| Crystal | Symmetry | Functional | Result |
|---|---|---|---|
| CuNbS3 | Cmcm | r2SCAN | interband ε2 (0.5 eV) 6.3; interband ε2 (0.75 eV) 4.6; interband ε2 (1 eV) 6.3; interband ε2 (1.25 eV) 7.6; interband ε2 (1.5 eV) 9.9; interband ε2 (2 eV) 12 |
| Ir3Ta2Mg2 | #166 | r2SCAN | interband ε2 (3 eV) 15; interband ε2 (5 eV) 11 |
| Ti2FeCo3 | R-3m | r2SCAN | interband ε2 (3 eV) 21; interband ε2 (5 eV) 7.9 |
| Mg15La | #187 | r2SCAN | interband ε2 (3 eV) 4.4; interband ε2 (5 eV) 1.1 |